Nd2Ti2O7 (P21/c)
functional: r2SCAN meta-GGA
density ρ: 6.05 g/cm3
measured: Nd2Ti2O7 (P21/m): density 5850 kg/m³